First-principles data

When Se11S (C2) is calculated with r²SCAN+rVV10, the mean atomic volume is 26.7 Å³/atom.

We ran r²SCAN on NiCoZr2GeSb (I2_12_12_1) and found that its mean atomic volume is 17.7 Å³/atom.

We ran r²SCAN+U on NiBiO4 (I4_1md) and found that its rigidity modulus is 57 GPa and its Young's modulus of elasticity is 151 GPa.

We ran r²SCAN on Be6Cu7 (I4/mmm) and found that its theoretical density is 6.57 g cm⁻³, its decomposition energy (negative if stable) is 3 meV atom⁻¹, its cohesive energy per atom is 3.95 eV/atom and its DOS(E_F) is 0.24 per eV per atom.